compound & space group & system & theory & remark & result \\
\hline
GaBP₂ & Pm & neutral lithium interstitial defect, pure-element reservoirs, 24-atom supercell & PBEsol+D3(BJ) & doubtful: it includes the strain energy of another functional's geometry & formation energy 0.5 eV \\
Cd2OS & P3m1 & neutral Cd vacancy (next to 3 O and 1 S), 36-atom cell & DFT-r2SCAN & doubtful: the moment doesn't fit the electron count, so bands are partly filled on this k-mesh & total magnetization of the cell 1 μ_B; maximum site-projected spin moment 0.101 μ_B \\
MgIn₂Se₄ (magnesium indium selenide) & I4̄2m & (1 0 1) slab, t_film = 15.5 Å & HSE12 & - & ionization potential (IP) 6.8 eV \\
Hf4Bi2AsP & P-3m1 & neutral Hf interstitial, 32-atom cell, from the pure elements & optB86b-vdW & doubtful: it includes the strain energy of another functional's geometry & formation energy 3.8 eV \\
CuAu-ordered copper aluminum diselenide & - & zinc substituting for copper, substitution level 1/8 & r2SCAN+rVV10 & - & maximum site-projected spin moment 0.064 μ_B \\
MnW₄ & I4/m & - & DFT-PBEsol & - & compression modulus 292 GPa \\
Ga₅CuPd₆ & P2/m & - & DFT-PBEsol & - & mean atomic volume 14 Å³ per atom \\
Si7C3 & Cm & Sb substituting for Si (site 4 of 7), 1 in 21 & DFT-r2SCAN & - & substitution energy E_sub 1.6 eV \\